Relaxed structures from a DFT study of the recoil ejection of Br from the surface of initially bare amorphous InGaZnO4, then modified (added HBr: 3.4 per nm²)

They can include metastable forms, forms that only their symmetry keeps from distorting, and reference structures, such as a clean host or a free molecule. Many lattices were held, and may come from another functional. Learned potentials proposed many of the starting structures, and made any amorphous part.

A slab (4 Br, 12 Ga, 10 H, 12 In, 51 O and 12 Zn atoms), relaxed in r2SCAN with the first 49 atoms held:
101
Lattice="10.829 0 0 0.3179 10.7511 0 0 0 26" pbc="T T F"
H 6.159 1.301 2.038
H 9.985 6.903 2
O 6.706 1.677 2.732
H 1.831 8.44 2.737
O 10.09 6.826 2.95
O 8.868 9.608 3.05
H 6.772 5.285 3.134
O 2.513 8.651 3.381
H 3.297 10.146 3.561
Zn 3.717 7.121 3.902
Zn 6.086 3.032 4.03
O 6.423 4.947 3.963
O 2.601 5.678 4.016
In 7.698 0.346 4.124
Zn 0.766 6.134 4.088
Ga 9.493 8.29 4.071
O 3.888 10.652 4.162
O 5.386 7.717 4.442
O 4.489 2.702 5.114
O 0.259 7.92 5.051
O 1.716 3.176 5.243
Zn 1.709 9.127 5.236
Ga 4.83 9.322 5.173
O 7.258 2.042 5.269
In 2.622 1.39 5.402
H 9.552 5.044 5.396
O 10.501 5.272 5.447
O 6.345 10.305 5.376
O 8.415 7.617 5.45
In 3.377 4.463 5.578
In 6.727 6.307 5.645
O 9.246 10.389 5.787
O 0.994 0.127 5.881
O 3.435 8.629 6.243
In 5.629 1.426 6.6
O 8.09 4.944 6.619
O 4.987 5.459 6.582
Ga 10.218 0.599 6.681
O 9.913 2.411 6.734
Zn 8.079 2.971 6.749
In 10.23 7.105 6.838
In 7.68 9.351 6.783
In 0.573 3.853 6.89
O 3.678 0.929 7.12
O 2.184 5.177 7.183
Zn 4.381 7.154 7.381
O 6.287 7.765 7.385
O 6.467 2.804 7.964
Zn 2.419 8.977 7.968
O 0.543 8.522 7.909
O 6.577 0.075 7.971
O 1.562 2.379 8.249
O 10.399 5.53 8.213
Zn 5.65 4.569 8.308
Ga 8.666 4.971 8.449
O 8.741 8.327 8.482
O 10.012 0.364 8.55
Ga 2.939 1.22 8.872
O 3.288 7.327 8.907
Ga 7.084 7.558 9.105
Ga 10.232 9.36 9.112
O 8.927 3.286 9.198
O 7.158 5.722 9.218
In 2.273 5.433 9.294
O 3.014 10.144 9.333
In 6.562 1.267 9.596
In 10.793 2.186 9.59
O 4.237 4.617 9.668
O 4.458 1.676 9.902
O 5.982 8.521 10.217
Zn 4.085 8.586 10.173
O 1.047 4.071 10.608
O 1.58 1.306 10.738
Ga 4.785 3.286 10.782
O 1.23 6.653 10.792
O 10.751 9.619 10.894
O 6.624 2.939 11.011
Ga 8.41 3.393 11.009
O 7.825 10.738 10.961
Zn 1.877 10.194 11.053
H 1.797 7.303 11.27
O 9.135 5.016 11.429
O 9.7 2.147 11.502
O 8.25 7.914 11.622
Ga 6.976 9.248 11.619
O 2.843 8.649 11.728
Zn 9.212 0.354 11.812
Ga 0.204 5.391 11.778
In 1.707 2.693 12.254
Zn 10.168 8.43 12.301
O 3.793 3.351 12.352
Ga 8.451 6.329 12.564
H 3.308 8.779 12.57
O 10.245 6.679 13.007
H 4.225 2.948 13.12
O 0.931 4.381 13.223
Br 5.603 9.645 13.427
Br 6.746 5.548 13.854
Br 9.629 10.122 14.009
Br 1.926 1.009 14.142
H 0.553 4.455 14.107
